First-principles data

According to r2SCAN+rVV10, CrSbSe₄ (No. 12) (temperature: 300 K) has a frequency below which heat is carried in 100 nm grains (50%) of 64 cm-1 and a frequency below which heat is carried in 100 nm grains (90%) of 115 cm-1. According to r²SCAN, Ca2Si9B36C (Cm) (at 300 K) has a frequency below which heat is carried in 100 nm grains (50%) of 130 cm-1 and a frequency below which heat is carried in 100 nm grains (90%) of 280 cm-1. At the r²SCAN level, CuMnCr₄Se₈ (No. 216) (temperature: 300 K) shows a frequency below which heat is carried in 100 nm grains (50%) of 57 cm-1 and a frequency below which heat is carried in 100 nm grains (90%) of 120 cm-1. At the r²SCAN level, KLiPO₃F·H₂O (No. 14) (temperature: 300 K) shows a frequency below which heat is carried in 100 nm grains (50%) of 50 cm-1 and a frequency below which heat is carried in 100 nm grains (90%) of 157 cm-1. At the r2SCAN+U level, CoGeTeO₆ (No. 163) (temperature: 300 K) shows a frequency below which heat is carried in 100 nm grains (50%) of 105 cm-1 and a frequency below which heat is carried in 100 nm grains (90%) of 279 cm-1. According to r²SCAN, NiFeS4 (P21/c) (at 600 K) has a frequency below which heat is carried in 100 nm grains (50%) of 129 cm-1 and a frequency below which heat is carried in 100 nm grains (90%) of 265 cm-1. According to r2SCAN+U, BaYCuCoO₅ (No. 99) (temperature: 300 K) has a frequency below which heat is carried in 100 nm grains (50%) of 102 cm-1 and a frequency below which heat is carried in 100 nm grains (90%) of 381 cm-1. According to r²SCAN, Al₄CON₂ (No. 121) (temperature: 300 K) has a frequency below which heat is carried in 100 nm grains (50%) of 245 cm-1 and a frequency below which heat is carried in 100 nm grains (90%) of 369 cm-1. According to r²SCAN, Li₂ZnGeO₄ (lithium zinc germanate) (No. 31) (temperature: 300 K) has a frequency below which heat is carried in 100 nm grains (50%) of 94 cm-1 and a frequency below which heat is carried in 100 nm grains (90%) of 249 cm-1. At the r2SCAN+rVV10 level, InS (indium monosulfide) (No. 160) (temperature: 300 K) shows a frequency below which heat is carried in 100 nm grains (50%) of 62 cm-1 and a frequency below which heat is carried in 100 nm grains (90%) of 99 cm-1. According to r2SCAN+U, Mg5VO6 (C2/m) (at 300 K) has a frequency below which heat is carried in 100 nm grains (50%) of 199 cm-1 and a frequency below which heat is carried in 100 nm grains (90%) of 357 cm-1. At the r²SCAN level, SrNb₂O₄ (No. 57) (temperature: 600 K) shows a frequency below which heat is carried in 100 nm grains (50%) of 172 cm-1 and a frequency below which heat is carried in 100 nm grains (90%) of 306 cm-1. At the r²SCAN level, CsDyMo₂O₈ (No. 13) (temperature: 300 K) shows a frequency below which heat is carried in 100 nm grains (50%) of 66 cm-1 and a frequency below which heat is carried in 100 nm grains (90%) of 392 cm-1. According to r2SCAN+U, ZrVSi₂O₇ (No. 5) (temperature: 300 K) has a frequency below which heat is carried in 100 nm grains (50%) of 93 cm-1 and a frequency below which heat is carried in 100 nm grains (90%) of 296 cm-1. At the r²SCAN level, CrAsTe (No. 29) (temperature: 300 K) shows a frequency below which heat is carried in 100 nm grains (50%) of 69 cm-1 and a frequency below which heat is carried in 100 nm grains (90%) of 111 cm-1. At the r²SCAN level, RbPd2O3 (R-3m) (at 300 K) shows a frequency below which heat is carried in 100 nm grains (50%) of 132 cm-1 and a frequency below which heat is carried in 100 nm grains (90%) of 278 cm-1. At the r²SCAN level, Al₄As₂O₉ (No. 55) (temperature: 300 K) shows a frequency below which heat is carried in 100 nm grains (50%) of 109 cm-1 and a frequency below which heat is carried in 100 nm grains (90%) of 353 cm-1. At the r2SCAN+U level, AgNi₂TeO₆ (No. 1) (temperature: 600 K) shows a frequency below which heat is carried in 100 nm grains (50%) of 68 cm-1 and a frequency below which heat is carried in 100 nm grains (90%) of 151 cm-1. According to r²SCAN, Mg₃HgO₄ (No. 31) (temperature: 600 K) has a frequency below which heat is carried in 100 nm grains (50%) of 171 cm-1 and a frequency below which heat is carried in 100 nm grains (90%) of 301 cm-1. At the r2SCAN+U level, layered Li₂MnO₃ (temperature: 600 K) shows a frequency below which heat is carried in 100 nm grains (50%) of 136 cm-1 and a frequency below which heat is carried in 100 nm grains (90%) of 481 cm-1. At the r2SCAN+rVV10 level, Ge₃AsP₂ (No. 12) (temperature: 600 K) shows a frequency below which heat is carried in 100 nm grains (50%) of 73 cm-1 and a frequency below which heat is carried in 100 nm grains (90%) of 142 cm-1. According to r²SCAN, Sc₃GaO₆ (No. 148) (temperature: 300 K) has a frequency below which heat is carried in 100 nm grains (50%) of 111 cm-1 and a frequency below which heat is carried in 100 nm grains (90%) of 272 cm-1. According to r²SCAN, KSi₂N₃ (No. 36) (temperature: 300 K) has a frequency below which heat is carried in 100 nm grains (50%) of 185 cm-1 and a frequency below which heat is carried in 100 nm grains (90%) of 455 cm-1. According to r²SCAN, CuZnGaSe3 (Cm) (at 300 K) has a frequency below which heat is carried in 100 nm grains (50%) of 51 cm-1 and a frequency below which heat is carried in 100 nm grains (90%) of 106 cm-1.